DFT-r2SCAN gives Cl substituting for Si at the metastable form of the coincidence interface of tetragonal MoSi2(110) with O-terminated α-quartz SiO2(0001) (most stable site, one solute atom per 1.59 nm², matched at 9:7 surface cells, rotated by 19°, SiO2 strained by 4.4% and 4%) (remark: an idealized interface, with no sites tried inside the SiO2; the partner has distorted; the clean interface may be only metastable; the host has moments that may be an artifact) a minimum Cl-Si distance from the solute of 2.29 Å, a minimum Cl-Mo distance from the solute of 2.49 Å, a minimum Cl-O distance from the solute of 2.80 Å, an atoms-in-molecules (AIM) charge of the Cl solute atom of -0.73 e and a Cl solute Voronoi volume of 20.9 Å³.